Calculated properties

| compound | symmetry | case | functional | remark | result |
|---|---|---|---|---|---|
| CH₃CH₂CHCH₂* → CH₃CHCHCH₂* + H* on Ru(101̄5) | - | - | rev-vdW-DF2 | - | C-H bond length in the transition state (breaking bond) 1.50 angstrom; modulus of the imaginary harmonic frequency of the transition structure on a rigid slab 769 cm^-1; net charge on the adsorbate at the saddle point (Bader partitioning) -0.23 e; ZPE difference between transition state and initial state -0.11 eV |
| C | No. 227 | under hydrostatic tension | DFT (r2SCAN) | on a k-mesh that may miss the band edges | computed energy gap Eg at mean linear strain ε = 10% 3.72 eV; computed energy gap Eg at mean linear strain ε = 12% 3.60 eV; computed energy gap Eg at mean linear strain ε = 14% 3.48 eV; computed energy gap Eg at mean linear strain ε = 16% 3.37 eV; computed energy gap Eg at mean linear strain ε = 18% 3.26 eV; computed energy gap Eg at mean linear strain ε = 20% 2.94 eV |
| gaseous TiCl3(NMe2) | - | name: trichloro(dimethylamido)titanium | ωB97M-V//ωB97X-D3(BJ) | - | weight of N-centered 2p orbitals in the vertical-ionization hole orbital 57 %; weight of H-centered 1s orbitals in the vertical-ionization hole orbital 14 %; weight of Cl-centered 3p orbitals in the vertical-ionization hole orbital 12 %; weight of Ti-centered 3d orbitals in the vertical-ionization hole orbital 12 %; weight of C-centered 2p orbitals in the vertical-ionization hole orbital 4 %; √⟨r²⟩ of the orbital emptied upon vertical ionization 1.8 angstrom |
| amorphous InGaZnO4 of low density (5.53 g/cm³) | - | In atom (neighbours O at 2.05, 2.09, 2.16 and 2.21 Å; nearest metal Ga at 3.13 Å; 2.09 Å from the defect) at an O vacancy (charge +1; the missing O was bonded to 1 In, 1 Ga and 1 Zn; nearest metals Ga at 1.9 Å, In at 2.1 Å, Zn at 2.7 Å, Zn at 2.8 Å and Zn at 3.4 Å) | DFT (r2SCAN) | not checked against measurements; a learned potential made the glass; it may ionize in a larger cell; this method's Ga and In couplings were 30 to 70% too small in two measured radicals; the isotropic part lacks core polarization; this form is never the stable one in HSE06 | ¹¹⁵In isotropic hyperfine coupling constant 943 MHz; ¹¹⁵In HFCC (smallest-magnitude principal component) 912 MHz; ¹¹⁵In hyperfine interaction along the principal axis of second-strongest coupling 915 MHz; largest-magnitude eigenvalue of the In-115 hyperfine matrix 1003 MHz |
| a 5-layer stack of WS2 in AbA BcB CaC BcB CbC stacking | - | sites lettered from the bottom, anions in capitals | rev-vdW-DF2 | not checked against measurements | vertical distance between the adjacent surface atomic planes of layers 1 and 2, counted from the bottom 3.051 angstrom; vertical distance between the adjacent surface atomic planes of layers 2 and 3, counted from the bottom 3.050 angstrom; vertical distance between the adjacent surface atomic planes of layers 3 and 4, counted from the bottom 3.050 angstrom; vertical distance between the adjacent surface atomic planes of layers 4 and 5, counted from the bottom 3.056 angstrom |
| gas-phase electron–ZrCl(NH₂)₃ collision process yielding the Zr(NH₂)₃⁺ fragment ion, a neutral Cl atom and 2 free electrons | - | - | CCSD(T)//ωB97X-D3(BJ) | not checked against measurements | thermodynamic energy threshold E_thr at 0 K 11.03 eV |
| gas-phase reaction IrBr → Ir + Br | - | - | ωB97M(2)//PBE0-D3(BJ) | not checked against measurements; spin-orbit coupling is treated only roughly | bond strength as the dissociation enthalpy at T = 298 K 297.9 kJ/mol |
| rutile TiO₂ with 2 Ti replaced by Y and 1 oxygen vacancy in a supercell of 12 formula units | - | lowest arrangement found, stress-free, space group Pm, the ideal rutile cell's axes a ≤ b, single domain at 0 K and fixed strain | DFT-PBEsol | the same calculation in r2SCAN+rVV10 missed its lab check; the rutile cell can't hold a distortion that may lower it; functionals disagree on whether it's polar; the soft mode is very sensitive to the pseudopotentials; the cell is polar, so this may be a frozen ferroelectric's response; its symmetry isn't settled; undoped rutile TiO2 comes out much too soft | relative permittivity εr in the b direction from the D–E chord between ±1 MV/cm 63.1; b-axis induced polarization at E = 1 MV/cm (stiffer bias polarity) 5.36 μC cm⁻²; charged energy density for a b-axis field of 1 MV/cm with the dielectrically stiffer polarity 1.74 J/cm³; P(1 MV/cm) − P(0) along the softer sense of b 5.64 μC cm⁻²; Wst (1 MV/cm, E ∥ b, softer sense) 1.84 J/cm³ |